First-principles data

Al₃Mo₄W (space group #140) / PBEsol / DOS near EF (about ±0.4 eV) 0.561 states/eV per atom
PtSSe (space group P3m1), at 3 GPa / rev-vdW-DF2 / volume per atom 18.2 A^3/atom
Fe5Co6Pb (space group Immm) / r2SCAN / net magnetization 2.15 μ_B/atom
Ni₂S₇Sc₂ (space group #227) / r2SCAN / DOS near EF (about ±0.4 eV) 0.329 states/eV per atom
AlInSe₃ (space group #36), (010) in-plane biaxial strain of +3% / r²SCAN+D3(BJ) / strain energy 15.94 meV per atom / mean biaxial stress (tension positive) 3.240 GPa
D022 vanadium trialuminide, (110) in-plane biaxial strain of +2% / HSE06 / theoretical E_gap 0.00 eV
C₆H₁₈N₈O₆S₂ (space group #2) / MACE-MPA-0+D3(BJ) (machine-learned potential) / GH 6.48 GPa / VRH Young's modulus 17.25 GPa / polycrystalline Poisson's ratio ν (Hill average) 0.332
WSnO4 (space group Pnna), +3.6% shear strain between [010] and [001] / PBEsol / conduction-band effective mass 1.63 m₀
Cu₃NbTi₄ (space group #123) / PBEsol / volume per atom 14.7 A^3/atom
ScBiGa2O6 (space group P-3) / vdW-DF2 (remark: doubtful: it includes the strain energy of another functional's geometry) / formation energy -2.20 eV per atom
Se₇TeVW₃ (space group #156) / rVV10 / elastic tensor component C13 13.57 GPa / elastic tensor component C33 54.87 GPa / elastic tensor component C44 12.71 GPa / largest on-site spin moment 0.818 Bohr magnetons / polycrystalline Poisson's ratio ν (Hill average) 0.246
Pt₄RhV₃ (space group #38), at 12 gigapascals / OFR2 / DOS near EF (about ±0.2 eV) 0.972 states/eV per atom
V2Al (space group Fmmm) / HSEsol / DOS near EF (about ±0.2 eV) 0.472 states/eV per atom / mean Fermi speed 4.879 10⁵ m/s / GH 83.14 GPa / VRH Young's modulus 216.5 GPa / energy relative to the I4/mmm phase 48.74 meV per atom / polycrystalline Poisson's ratio ν (Hill average) 0.302
CaCoNiSi2 (space group I-4m2), on the lattice of CaCoNiGe2 / HSE06 / theoretical E_gap 0.00 eV
O₈SiSn₃ (space group #21) / rigid-ion Morse (force field) / GH 66.00 GPa / VRH Young's modulus 177.0 GPa / polycrystalline Poisson's ratio ν (Hill average) 0.341 / aggregate compressional wave velocity VP 6.830 km/s / S-wave velocity of the polycrystalline material 3.357 km/s / ΘD (elastic) 488.8 K
Cl₆CuNiTl₂ (space group #164) / r2SCAN / theoretical E_gap 0.00 eV
Mn₃O₆W (space group #148), -0.5% uniaxial deformation along [11-20] / LDA+U+SOC (remark: not the ground state) / net magnetization 1.50 μ_B/atom
Pd2CuSn (space group P4/mmm) / PBEsol / ΘD (elastic) 302.2 K
Ba₃PbS₄ (space group #123) / PET-OMat-S (machine-learned potential) (remark: without LO-TO splitting) / highest phonon wavenumber at q = 0 (without LO–TO splitting) 245 cm⁻¹
Cd₄Mg₄S₇Se (space group #156) / PET-OMat-S+D3(BJ) (machine-learned potential) / GH 16.37 GPa / VRH Young's modulus 44.81 GPa / elastic tensor component C11 79.87 GPa / elastic tensor component C12 49.23 GPa / elastic tensor component C13 41.46 GPa / elastic tensor component C33 89.65 GPa
Mn₂Ni₂PdPt (space group #123), at 4 gigapascals / LDA / net magnetization 1.23 μ_B/atom
SnC2N2O2 (space group P-1) / HLE16 / harmonic mean of the directional hole effective masses 1.374 m₀
InBi (space group P4/nmm), -1% uniaxial strain along [110] / r2SCAN / avg. transverse strain εT 0.542 %
AlIn₂P₃ (space group #139) / r2SCAN / volume per atom 19.3 A^3/atom